Computed values

We ran HSE06 hybrid DFT on C20H12F4N2 (P21/c) and found that its calculated smallest valence-to-conduction band separation at the same k-point is 3.12 eV and its calculated E_gap with SO coupling is 2.77 eV.